DFT results

SrCaPd2Ga [P2], 2 + 2 superlattice by DFT-r2SCAN → density 5.928 g/cm^3, average nearest-neighbor distance 2.742 angstrom, lattice parameter a 9.304 angstrom, lattice parameter b 5.813 angstrom, lattice parameter c 9.312 angstrom, conventional unit cell angle β 114.1 deg
dimolybdenum carbide (Mo2C) [P-3m1] by DFT-r2SCAN → density 9.038 g/cm^3, average nearest-neighbor distance 2.111 angstrom, lattice parameter a 3.052 angstrom, lattice parameter c 4.644 angstrom, average distance d_avg from Mo to the 3 nearest atoms 2.111 angstrom; vs experiment: density = 9.06 g/cm³ (Mo2C type, hexagonal, x-ray), a = 3.002, c = 4.729 Å (Mo2C type, pseudohexagonal)
TaNbSe2S2 [Cm], 1 + 1 superlattice by r2SCAN+D3(BJ) → density 6.553 g/cm^3, average nearest-neighbor distance 2.504 angstrom, lattice parameter a 24.86 angstrom, lattice parameter b 3.427 angstrom, lattice parameter c 5.921 angstrom, conventional unit cell angle β 95.01 deg
Sr2OTe [P4/nmm] by DFT-HSE06 → density 4.851 g/cm^3, average nearest-neighbor distance 2.657 angstrom, lattice parameter a 4.784 angstrom, lattice parameter c 9.538 angstrom, average nearest-neighbor distance for strontium atoms 2.439 angstrom
CaMgPb2P4 [I-4], 1:1 superlattice by DFT-HSE06 → density 4.400 g/cm^3, average nearest-neighbor distance 2.616 angstrom, lattice parameter a 6.217 angstrom, lattice parameter c 11.77 angstrom, average distance d_avg from Mg to the 4 nearest atoms 2.585 angstrom, average distance d_avg from Ca to the 4 nearest atoms 2.797 angstrom
RbTlK2Cd2O4 [P4mm], 1:1 superlattice by DFT-HSE06 → density 4.722 g/cm^3, average nearest-neighbor distance 2.237 angstrom, lattice parameter a 4.065 angstrom, lattice parameter c 13.98 angstrom, average distance d_avg from Rb to the 5 nearest atoms 2.884 angstrom, average distance d_avg from Tl to the 5 nearest atoms 2.816 angstrom
NbSeS [P-3m1], 4:4 superlattice by r2SCAN+D3(BJ) → density 5.496 g/cm^3, average nearest-neighbor distance 2.524 angstrom, lattice parameter a 3.421 angstrom, lattice parameter c 24.32 angstrom, average distance d_avg from Se to the 3 nearest atoms 2.592 angstrom, average distance d_avg from S to the 3 nearest atoms 2.477 angstrom
VW2Si3C6 [P3m1] by DFT-r2SCAN → density 6.994 g/cm^3, average nearest-neighbor distance 1.919 angstrom, lattice parameter a 3.102 angstrom, lattice parameter c 16.38 angstrom, average distance d_avg from W to the 4 nearest atoms 2.049 angstrom
HfCrCu6 [P4/mmm], 1:1 superlattice by DFT-PBEsol → density 9.643 g/cm^3, average nearest-neighbor distance 2.612 angstrom, lattice parameter a 3.767 angstrom, lattice parameter c 7.425 angstrom, average distance d_avg from Cr to the 12 nearest atoms 2.618 angstrom, average distance d_avg from Hf to the 12 nearest atoms 2.684 angstrom
Ti6HfAl [P-6m2], 1:1 superlattice by DFT-r2SCAN → density 5.779 g/cm^3, average nearest-neighbor distance 2.893 angstrom, lattice parameter a 5.909 angstrom, lattice parameter c 4.682 angstrom, average distance d_avg from Al to the 12 nearest atoms 2.920 angstrom, average distance d_avg from Hf to the 12 nearest atoms 2.930 angstrom
MgAlGaSe4 [P222], 1:1 superlattice by DFT-HSE06 → density 4.091 g/cm^3, average nearest-neighbor distance 2.433 angstrom, lattice parameter a 5.457 angstrom, lattice parameter b 5.477 angstrom, lattice parameter c 5.933 angstrom, average distance d_avg from Al to the 4 nearest atoms 2.407 angstrom
MnCrB2 [I-4m2], 1:1 superlattice by DFT-PBEsol → density 6.611 g/cm^3, average nearest-neighbor distance 1.960 angstrom, lattice parameter a 2.908 angstrom, lattice parameter c 15.27 angstrom, average distance d_avg from Cr to the 7 nearest atoms 2.185 angstrom, average distance d_avg from Mn to the 7 nearest atoms 2.131 angstrom
Hf2IrPdSi2 [Pmc21], 1 + 1 superlattice by DFT-r2SCAN → density 12.44 g/cm^3, average nearest-neighbor distance 2.546 angstrom, lattice parameter a 3.876 angstrom, lattice parameter b 7.502 angstrom, lattice parameter c 6.532 angstrom, average distance d_avg from Pd to the 12 nearest atoms 2.814 angstrom
ordered CoTe0.5Se0.5S [Pm], 1:1 superlattice by DFT-r2SCAN (remark: doubtful: the cells may be in different spin or electronic states, so their differences needn't come from the stated change) → density 6.446 g/cm^3, average nearest-neighbor distance 2.318 angstrom, lattice parameter a 4.896 angstrom, lattice parameter b 3.566 angstrom, lattice parameter c 5.746 angstrom, average distance d_avg from Se to the 4 nearest atoms 2.486 angstrom
ZnHg2TeSe2 [Cmc21] by DFT-r2SCAN → density 7.163 g/cm^3, average nearest-neighbor distance 2.559 angstrom, lattice parameter a 12.90 angstrom, lattice parameter b 7.545 angstrom, lattice parameter c 7.163 angstrom, average distance d_avg from Te to the 4 nearest atoms 2.734 angstrom
V2SnSb [Pmmm], 1:1 superlattice by DFT-r2SCAN → density 7.288 g/cm^3, average nearest-neighbor distance 2.723 angstrom, lattice parameter a 4.552 angstrom, lattice parameter b 5.446 angstrom, lattice parameter c 9.439 angstrom, average distance d_avg from Sn to the 6 nearest atoms 2.758 angstrom
Lu4Sb2BiAs [R-3m], 1:1 superlattice by DFT-r2SCAN → density 9.416 g/cm^3, average nearest-neighbor distance 2.974 angstrom, lattice parameter a 4.229 angstrom, lattice parameter c 41.91 angstrom, average distance d_avg from Bi to the 6 nearest atoms 3.073 angstrom, average distance d_avg from As to the 6 nearest atoms 2.896 angstrom
ordered Ta0.5Nb0.5Te2 [P3m1], 2:2 superlattice by r2SCAN+D3(BJ) → density 8.100 g/cm^3, average nearest-neighbor distance 2.792 angstrom, lattice parameter a 3.687 angstrom, lattice parameter c 27.31 angstrom, average distance d_avg from Nb to the 6 nearest atoms 2.796 angstrom, average distance d_avg from Ta to the 6 nearest atoms 2.790 angstrom
VSeS [P3m1], 3 + 3 superlattice by rev-vdW-DF2 → density 4.917 g/cm^3, average nearest-neighbor distance 2.407 angstrom, lattice parameter a 3.255 angstrom, lattice parameter c 17.89 angstrom, average distance d_avg from Se to the 3 nearest atoms 2.477 angstrom, average distance d_avg from S to the 3 nearest atoms 2.355 angstrom
galena (lead sulphide) [Fm-3m] by DFT-PBEsol → density 7.727 g/cm^3, average nearest-neighbor distance 2.951 angstrom, lattice parameter a 5.903 angstrom, average distance d_avg from S to the 6 nearest atoms 2.951 angstrom; vs experiment: density = 7.6 g/cm³ (cubic, 298 K), a = 5.936 Å (cubic, 299 K)
ordered Ta0.5Nb0.5S2 [P-6m2], 1:1 superlattice by r2SCAN+D3(BJ) → density 5.791 g/cm^3, average nearest-neighbor distance 2.469 angstrom, lattice parameter a 3.326 angstrom, lattice parameter c 12.03 angstrom, average distance d_avg from Ta to the 6 nearest atoms 2.467 angstrom, average distance d_avg from Nb to the 6 nearest atoms 2.470 angstrom
Hf3Zr3MnInBi [P3], 2:2 superlattice by DFT-r2SCAN → density 10.19 g/cm^3, average nearest-neighbor distance 2.830 angstrom, lattice parameter a 7.935 angstrom, lattice parameter c 7.102 angstrom, average distance d_avg from Zr to the 2 nearest atoms 2.827 angstrom, average distance d_avg from Hf to the 2 nearest atoms 2.797 angstrom
LaOH [F-43m] by DFT-PBEsol → density 5.845 g/cm^3, average nearest-neighbor distance 2.432 angstrom, lattice parameter a 5.617 angstrom, average distance d_avg from La to the 8 nearest atoms 2.432 angstrom
MoSi [Pnma] by DFT-r2SCAN → density 6.870 g/cm^3, average nearest-neighbor distance 2.516 angstrom, lattice parameter a 5.813 angstrom, lattice parameter b 3.138 angstrom, lattice parameter c 6.572 angstrom, average distance d_avg from Si to the 8 nearest atoms 2.578 angstrom